First-principles data

chlorine incorporated in place of oxygen in an amorphous In-Zn-O network (In-to-Zn ratio of 1 to 3) by HISS (remark: a learned potential made the glass; not checked against measurements) => standard deviation over sites of the reaction energy of filling the O vacancy (from ½Cl2, charge 0 when empty and +1 when filled, Fermi level at the conduction band minimum) 0.72 eV, standard deviation over sites of the reaction energy of filling the O vacancy (from ½Cl2, charge +2 when empty and +1 when filled, Fermi level at the conduction band minimum) 0.85 eV
nitrogen incorporated in place of oxygen in an amorphous In-Zn-O network (In-to-Zn ratio of 1 to 2) by HISS (remark: a learned potential made the glass; not checked against measurements, and a related check on crystals missed) => standard deviation over sites of the reaction energy of filling the O vacancy (from ½N2, charge 0 when empty and -1 when filled, Fermi level at the conduction band minimum) 0.39 eV, standard deviation over sites of the reaction energy of filling the O vacancy (from ½N2, charge +2 when empty and -1 when filled, Fermi level at the conduction band minimum) 1.09 eV
Cl on O's site in amorphous Ga-Zn oxide (Ga:Zn = 1:5) by HISS (remark: a learned potential made the glass; not checked against measurements) => standard deviation over sites of the reaction energy of filling the O vacancy (from ½Cl2, charge 0 when empty and +1 when filled, Fermi level at the conduction band minimum) 0.64 eV, standard deviation over sites of the reaction energy of filling the O vacancy (from ½Cl2, charge +2 when empty and +1 when filled, Fermi level at the conduction band minimum) 0.66 eV
F_O defect in a-In-Ga-Zn-O with a cation ratio of In:Ga:Zn = 3:1:1 by r2SCAN (remark: a learned potential made the glass; not checked against measurements; the sites that gave a value needn't be typical) => standard deviation over sites of the reaction energy of filling the O vacancy (from ½F2, charge 0 when empty and +1 when filled, Fermi level at the conduction band minimum) 0.51 eV, standard deviation over sites of the reaction energy of filling the O vacancy (from ½F2, charge +2 when empty and +1 when filled, Fermi level at the conduction band minimum) 0.49 eV
nitrogen-on-oxygen substitutional defect in InGaZnO₄ (amorphous, low density, 4.75 g/cm³) by HISS (remark: a learned potential made the glass; not checked against measurements, and a related check on crystals missed) => standard deviation over sites of the reaction energy of filling the O vacancy (from ½N2, charge 0 when empty and -1 when filled, Fermi level at the conduction band minimum) 0.64 eV
fluorine incorporated in place of oxygen in an amorphous In-Zn-O network (In-to-Zn ratio of 1 to 5) by HISS (remark: a learned potential made the glass; not checked against measurements; the sites that gave a value needn't be typical) => standard deviation over sites of the reaction energy of filling the O vacancy (from ½F2, charge 0 when empty and +1 when filled, Fermi level at the conduction band minimum) 0.18 eV, standard deviation over sites of the reaction energy of filling the O vacancy (from ½F2, charge +2 when empty and +1 when filled, Fermi level at the conduction band minimum) 0.40 eV
Cl on O's site in amorphous In-Zn oxide (In:Zn = 5:1) by HISS (remark: a learned potential made the glass; not checked against measurements; the sites that gave a value needn't be typical) => standard deviation over sites of the reaction energy of filling the O vacancy (from ½Cl2, charge +2 when empty and +1 when filled, Fermi level at the conduction band minimum) 0.53 eV, standard deviation over sites of the reaction energy of filling the O vacancy (from ½Cl2, charge 0 when empty and +1 when filled, Fermi level at the conduction band minimum) 0.89 eV
F occupying the oxygen site in a-Ga₂O₃ by r2SCAN (remark: a learned potential made the glass; not checked against measurements) => standard deviation over sites of the reaction energy of filling the O vacancy (from ½F2, charge 0 when empty and +1 when filled, Fermi level at the conduction band minimum) 0.33 eV, standard deviation over sites of the reaction energy of filling the O vacancy (from ½F2, charge +2 when empty and +1 when filled, Fermi level at the conduction band minimum) 0.59 eV